Calculated properties

With r2SCAN molecular dynamics, we obtain for one impact of a neutral 75 eV Ar atom on clean Si(100)-p(2×2) with buckled dimers (at normal incidence, lateral offsets 1.79 Å from Si at the top and 0.84 Å from Si 1.4 Å down from the top, surface at 0 K) (remark: one trajectory, not a mean) a distance of closest approach between the projectile and any Si atom of 1.40 Å and a maximum recoil energy Er,max of Si slab atoms of 20.29 eV.